Simulation summary

According to r²SCAN-L, Pt3HfMg2 in P-3m1, No. 164 has a mean density of states in a window of roughly ±0.4 eV centred on E_F of 0.454 states/eV per atom. At the rMS-RPBEl level, Ta substituting for Sc in LaSc2Ga2 in I4/mmm (1 in 10) shows a mean density of states in a window of roughly ±0.4 eV centred on E_F of 0.945 states/eV per atom. At the DFT (r2SCAN) level, KRb2Pb2Cl8 in P-1 (remark: doubtful: the average over energy may be far from the value at the Fermi level itself, and can even change the other way) shows a mean density of states in a window of roughly ±0.4 eV centred on E_F of 0.277 states/eV per atom. According to AM05, Ni5As2 in C2/c has a mean density of states in a window of roughly ±0.4 eV centred on E_F of 0.669 states/eV per atom. According to DFT (r2SCAN), B substituting for O in La2BiO2 in I4/mmm (1 in 10) has a mean density of states in a window of roughly ±0.4 eV centred on E_F of 0.211 states/eV per atom. At the HSE12 level, a Cu dopant on a Co site in ZnNiCoTi in I-4m2, No. 119 (1 in 8) shows a mean density of states in a window of roughly ±0.4 eV centred on E_F of 0.309 states/eV per atom. At the DFT (r2SCAN) level, InAl2Cu9 in Immm, No. 71 shows a mean density of states in a window of roughly ±0.4 eV centred on E_F of 0.254 states/eV per atom, a Hill-averaged shear modulus G_H of 40.84 GPa, a VRH-averaged elastic modulus E of 111.8 GPa, a largest normal-mode wavenumber at the simulation cell's Brillouin-zone center of 309.8 1/cm, a mixing enthalpy with respect to Fm-3m Cu3Al and Fm-3m Cu3In of 3.212 meV per atom and a Poisson's ratio from the Hill-averaged bulk and shear moduli of 0.369. According to HSEsol, Ag substituting for Pt (next to 3 Ca, 4 Pt, 3 Sn and 1 Y) in CaYPt4Sn2 in P-6m2 (1 in 16) has a mean density of states in a window of roughly ±0.4 eV centred on E_F of 0.383 states/eV per atom. According to DFT (LDA), a Pb dopant on an In site in InRuLa3 in R3c, No. 161 (1 in 6) has a mean density of states in a window of roughly ±0.4 eV centred on E_F of 0.849 states/eV per atom. According to hybrid DFT (HSE06), a neutral Ir-site vacancy in Cu3Rh3Ir in P6_3/m, No. 176 (28-atom cell) has a mean density of states in a window of roughly ±0.4 eV centred on E_F of 0.671 states/eV per atom. At the DFT (r2SCAN) level, Zn4Pd13La6 in Im-3m, No. 229 shows a mean density of states in a window of roughly ±0.4 eV centred on E_F of 0.383 states/eV per atom. According to DFT (r2SCAN), a Cd dopant on a Zn site (site 2 of 3) in GaZn5Ca6 in C2/m, No. 12 (1 in 15) has a mean density of states in a window of roughly ±0.4 eV centred on E_F of 0.563 states/eV per atom. At the r²SCAN+rVV10 level, a neutral Ni-on-Ag antisite defect in AgNi3Co4 in P2/m, No. 10 (32-atom cell) shows a mean density of states in a window of roughly ±0.4 eV centred on E_F of 0.915 states/eV per atom, a spin polarization near the Fermi level of -70.22 %, a total spin magnetic moment of the cell of 39.4 Bohr magnetons and a maximum atom-resolved spin moment of 2.042 Bohr magnetons. According to hybrid DFT (HSE06), a neutral Mo-site vacancy (site 1 of 2) in Mo2Nb2Ta3P7 in P3m1, No. 156 (42-atom cell) has a mean density of states in a window of roughly ±0.4 eV centred on E_F of 0.238 states/eV per atom. At the hybrid DFT (HSE06) level, Cd substituting for Ag in Au2Ag in I4/mmm (1 in 9) shows a mean density of states in a window of roughly ±0.4 eV centred on E_F of 0.248 states/eV per atom. According to DFT-PBEsol, Cu12AlLi3 in Im-3m, No. 229 has a mean density of states in a window of roughly ±0.4 eV centred on E_F of 0.314 states/eV per atom and a mixing enthalpy with respect to Pm-3m LiCu3 and Pm-3m AlCu3 of -8.679 meV per atom.